Computed values

HSE06 ΔSCF on r²SCAN geometries predicts that the nearest metal to an H on metal at an O vacancy holding two H (charge +2) in amorphous InGaZnO4 of low density (5.24 g/cm³) (remark: not checked against measurements; a learned potential made the glass; some sites include a lasting rearrangement of the glass) has a Ga 2p binding energy shift scatter (1σ, 6 sites where the selected atom is Ga) of 0.11 eV. HSE06 hybrid DFT predicts that Tc on Si's site in α-quartz SiO2 in P3221 (charge +2, spin 1/2, about C2 symmetry, nucleus: Si with 4 O at 1.58 to 1.74 Å, 3.28 Å from the atom with the most spin, mean of 2 alike) (remark: the isotropic part lacks core polarization) has a smallest-magnitude principal value of the ²⁹Si hyperfine tensor of -1.91 MHz, a median-magnitude eigenvalue of A(²⁹Si) of -1.99 MHz and a largest-magnitude principal value of the ²⁹Si hyperfine tensor of -4.64 MHz.